Computed values

1. Mn2Cu5Ni5 in Pmm2, (1+1) SL: HISS (remark: not the ground state) computed band gap 0.0 eV